amorphous InGaZnO4 generated with a cooling rate of 270 K/ps, In atom (neighbours O at 2.11, 2.19, 2.21, 2.23 and 2.41 Å; H at 1.76 Å; nearest metal Ga at 3.01 Å; 1.76 Å from the defect) at interstitial H (charge -1; as H on metal; nearest metals In at 1.8 Å, In at 2.8 Å, Zn at 3.1 Å, Ga at 3.1 Å and Zn at 3.3 Å) / LAK ΔSCF on r²SCAN geometries (remark: not checked against measurements; a learned potential made the glass; usually not the lowest form at this charge; without the cell's charged background, about 0.2 eV higher per unit of positive charge) / In 3d core-level binding energy shift relative to the In average in the defect-free film -0.66 eV